Computed values

## amorphous InGaZnO$_{4}$, O atom (bonded to 1 In, 1 Ga and 2 Zn at 1.85 to 2.25 Å), defect-free, quenched sample 5
r2SCAN results
remark: such values missed their lab check; a learned potential made the glass
quadrupole coupling C_Q of ¹⁷O: -2.50 MHz
field-gradient asymmetry η: 0.75